Calculated properties

| formula | symmetry | case | method | remark | substitution energy [eV] |
|---|---|---|---|---|---|
| Ta4CN3 | P-6m2 | As substituting for N (site 1 of 2), 1 in 12 | MS-B86bl | - | 4.38 |
| Ga7P2As5 | I-4m2, #119 | tellurium substitutional on arsenic (TeAs) (site 3 of 3), sublattice concentration 1/10 | HSE06 | doubtful: it includes the strain energy of another functional's geometry | 1.54 |